Computed values

Formula; Space group; Method; Result
Zn2Au2YSr; P-3m1, No. 164; GGA-PBEsol; "N(E) within ~0.2 eV of EF 0.668 states/eV per atom; orientationally averaged unscreened plasma frequency 4.659 eV; unscreened plasma energy in the basal plane 5.382 eV; Drude plasma energy ħω_p along the c axis 2.683 eV; mean ρ0 × λ over crystal directions 14.12 10⁻¹⁶ Ω m²; ρ0λ within the basal plane 10.98 10⁻¹⁶ Ω m²"
Ga3Ru2Ca; P6/mmm, No. 191; OFR2; N(E) within ~0.2 eV of EF 0.829 states/eV per atom
In2AuLa3; P4/mmm, No. 123; GGA-PBEsol; "N(E) within ~0.2 eV of EF 0.962 states/eV per atom; G_Hill 17.82 GPa; Hill-averaged Young's modulus 48.49 GPa; elastic stiffness constant C11 67.41 GPa; elastic stiffness constant C12 46.84 GPa; elastic stiffness constant C13 56.40 GPa"
Rh2W3Ta; Cmmm, No. 65; HISS; N(E) within ~0.2 eV of EF 0.414 states/eV per atom